Computed values

crystal & case & theory & remark & result \\
\hline
(Zn, Si)-codoped w-Al$_{0.75}$Sc$_{0.25}$N with Zn on 8.33% and Si on 8.33% of cation sites & zero external stress, random alloy modelled by one Al$_{28}$Sc$_{12}$Si$_{4}$Zn$_{4}$N$_{48}$ SQS & HSE06 hybrid DFT & the same calculation in r2SCAN+rVV10 missed its lab check & optical permittivity perpendicular to c 4.72; optical permittivity along c 4.93 \\
reaction Al(C$_{2}$H$_{5}$)$_{2}$* + TaI$_{5}$* → Al(C$_{2}$H$_{5}$)$_{2}$I* + TaI$_{4}$* on the Al-terminated Al$_{3}$Ta(110) surface & - & RPBE//rev-vdW-DF2 & this method puts whole depositions too far uphill & reaction energy (each species adsorbed separately) -1.42 eV \\
SiH3I adsorbed on Si-terminated TiSi(210) (axes b < c < a) & - & detailed balance with unit sticking on r²SCAN+rVV10//rev-vdW-DF2 & the same calculation in rev-vdW-DF2 missed its lab check on binding energies & log10 of the desorption rate constant in s⁻¹ (200 °C) -2.1; log10 of the desorption rate constant in s⁻¹ (300 °C) 1.2; log10 of the desorption rate constant in s⁻¹ (400 °C) 3.5 \\
bare W(110) & tricarbonyl(cycloheptatriene)molybdenum adsorbed on a full inhibitor layer of trimethoxy(propyl)silane (bound by Si(nPr)(OMe)3 → SiC5H13O2* + CH2O* + ½ H2; 2.0 per nm²), 1.48 nm² cell & r²SCAN+rVV10 & not checked against measurements & molecular adsorption energy (negative if bound) -0.88 eV \\
dissociative electron attachment to gas-phase AsHF yielding F⁻ and AsH & - & CCSD(T)//ωB97X-D3(BJ) & not checked against measurements & thermochemical threshold energy at 0 K 0.83 eV \\
bare Ru(0001) & C atom (in C6H14N; bonded to 3 H and C; one of 4 alike) of the adsorbed product of the step SiH3(NiPr2) → SiH3* + NiPr2*, coverage 0.99 per nm² & RPBE ΔSCF on r²SCAN+rVV10 geometries & not checked against measurements; the product may have lower forms; a charge-transfer final state, so the main line may lie higher & core-level C 1s binding-energy shift (relative to C bonded to 3 H and C in gaseous SiH3(NiPr2), after adding the adsorbate-free surface's work function) -0.64 eV \\
amorphous SiO2 with 4.1 OH per nm² & Si atom (in C4H12NSi; bonded to 2 H and N, and to O of the surface) of the adsorbed product of the step O-H* + SiH2(NHtBu)2 → O-SiH2(NHtBu)* + tBuNH2, coverage 0.69 per nm² & r²SCAN+rVV10 & one small patch, and a learned potential made the glass; the surface is metastable, as it has a lower form; the product may have lower forms & bond length Si-H 1.48 Å; bond length Si-N 1.75 Å; bond length Si-O (to the surface) 1.64 Å; height above the adsorbate-free surface's top heavy atom 0.7 Å \\
first intermediate in the aqueous cleavage of the Sn-O bond of Sn(OH)3-OSn(OH)3 (a cluster model of SnO2) by H2O2 (keeping its O-O bond) & 3 further explicit waters, etchant at 1 mol/L, a path on which the metal first binds the new group; at this point: with the bond whole and a new group other than water on the metal & B3LYP-D4/C-PCM & - & Sn-O distance (bond to the leaving group) 2.119 Å \\